Within r²SCAN, a sheet of HfZrNbS6 (P312) (4 layers) is found to have an average DOS within approximately ±0.2 eV of the Fermi level of 0.486 states/eV per atom.
Within GGA-PBEsol, FeCr<sub>2</sub>S<sub>4</sub> (iron chromium sulfide) (C2/m) is found to have an average DOS within approximately ±0.2 eV of the Fermi level of 0.655 states/eV per atom.
Within r2SCAN+SOC, a (010) slab of intermetallic La<sub>2</sub>PtPd<sub>2</sub> (Immm) (13.3 Å slab) is found to have an average DOS within approximately ±0.2 eV of the Fermi level of 0.687 states/eV per atom.
A (110) slab of Zr<sub>2</sub>CoNiSb<sub>2</sub> (zirconium cobalt nickel antimonide) (I-42d) (4.3 Å slab) was studied in HISS, where its average DOS within approximately ±0.2 eV of the Fermi level equals 1.129 states/eV per atom.
Within r2SCAN+rVV10, the (11-20) surface of Hf2PdNi3Al2 (P3m1) (10.2 Å film) is found to have an average DOS within approximately ±0.2 eV of the Fermi level of 0.624 states/eV per atom.
Eu2O2S (P-3m1) was studied in mBEEF, where its average DOS within approximately ±0.2 eV of the Fermi level equals 0.852 states/eV per atom, its spin polarisation near the Fermi level equals 100 % and its largest local magnetic moment (spin contribution) equals 6.184 μB.
Within optB88-vdW, a film with its surfaces parallel to the (0001) planes of intermetallic Pt<sub>2</sub>In<sub>3</sub> (thickness ≈ 11 Å) is found to have an average DOS within approximately ±0.2 eV of the Fermi level of 0.358 states/eV per atom.
A (010) slab of intermetallic Ca<sub>3</sub>PdNi (P2<sub>1</sub>/m) (6.2 Å slab) was studied in GGA-PBEsol, where its average DOS within approximately ±0.2 eV of the Fermi level equals 0.442 states/eV per atom.
A (10-10) slab of intermetallic Ti<sub>3</sub>IrCo<sub>2</sub> (P-3m1) (7.3 Å slab) was studied in BEEF-vdW, where its average DOS within approximately ±0.2 eV of the Fermi level equals 0.823 states/eV per atom and its spin polarisation near the Fermi level equals 11.87 %.
Within r²SCAN, a (11-20) slab of intermetallic MgLaPt<sub>4</sub>Al<sub>2</sub> (R-3m) (4.3 Å slab) (remark: doubtful) is found to have an average DOS within approximately ±0.2 eV of the Fermi level of 0.445 states/eV per atom.
Ca<sub>2</sub>Cu<sub>2</sub>Si (calcium copper silicide) (C2/c) was studied in r2SCAN+D3(BJ), where its average DOS within approximately ±0.2 eV of the Fermi level equals 0.302 states/eV per atom.
A (010) slab of intermetallic Sc<sub>6</sub>Au<sub>5</sub>Ag (Cmmm) (14.3 Å slab) was studied in HSE, where its average DOS within approximately ±0.2 eV of the Fermi level equals 0.637 states/eV per atom.
Within r²SCAN, a (10-10) slab of intermetallic TiNbMo<sub>4</sub>Ru<sub>2</sub> (R-3m) (5.1 Å slab) is found to have an average DOS within approximately ±0.2 eV of the Fermi level of 1.150 states/eV per atom.
The (001) surface of Zr2NiGe2 (C2/m) (8.5 Å film) was studied in r²SCAN, where its average DOS within approximately ±0.2 eV of the Fermi level equals 0.930 states/eV per atom.
Within vdW-DF3-opt2, a (110) slab of ordered W<sub>0.625</sub>Mo<sub>0.375</sub> (P4/mmm) (11.1 Å slab) (remark: doubtful) is found to have an average DOS within approximately ±0.2 eV of the Fermi level of 0.804 states/eV per atom.
A (11-20) slab of IrB<sub>3</sub> (iridium boride) (P-6m2) (7.3 Å slab) was studied in r2SCAN+D3(BJ)+SOC, where its average DOS within approximately ±0.2 eV of the Fermi level equals 0.371 states/eV per atom.